First-principles data

Crystal, Symmetry, System, Theory, Remark, Result
AsB3NP, #8, -, SG4, -, DOS within ~0.2 eV of EF 0.086 states/eV per atom
Cl6Na2SnSr, #146, "K dopant on a Na site (site 1 of 2), 1 out of 8", r²SCAN, -, lattice constant a 7.263 Å; c-axis length 18.98 Å; ⟨d⟩ from the doped site to its 6 NNs 3.041 Å; volumetric strain based on volume per atom 2.388 %
GaNi3Pt4, #139, "(100)-oriented surface, 5.8 Å thick layer", HSE, "doubtful: the cells may be in different spin or electronic states, so their differences needn't come from the stated change", net magnetization 0.6 Bohr magnetons per atom
AuPt2, #164, -, r²SCAN+SOC, -, cell volume per atom 16 Å^3/atom
BiAs3S6, P21/m, "sheet, 1 layer", rVV10, -, heat of formation -0.2 eV/atom
CoInZnZr, #216, "neutral Zn antisite on the Zr site, 32-atom supercell, referenced to the pure elements", GGA-PBEsol, -, formation energy 2.0 eV
Ru2IrRhCo3, Pm, -, PET-OMat-S (machine-learned potential), -, polycrystalline shear wave velocity 3.252 km/s; Debye temperature from elastic wave velocities 458.0 K
ordered LiSn0.5Ge0.5S2, #8, "Ga dopant on a Sn site, 1 out of 4", HSE, doubtful: it includes the strain energy of another functional's geometry, ΔE_sub 0.7 eV
Bi3La, #139, "(100)-oriented surface, 7.1 Å thick layer", r²SCAN+SOC, doubtful, DOS within ~0.2 eV of EF 0.578 states/eV per atom
PVS4, P-1, "neutral V vacancy, 36-atom cell", rVV10, -, DOS within ~0.4 eV of EF 0.371 states/eV per atom
In5GaSb6, C2, -, MACE-MPA-0 (machine-learned potential), -, wavenumber of the lowest-lying optical phonon at the Brillouin zone centre (negative if imaginary) 45.42 cm-1
ordered CdI1.25Br0.75, #6, -, HSE06+D3, -, average distance between Br and its 3 nearest neighbours 2.838 Å; average distance between I and its 3 nearest neighbours 2.976 Å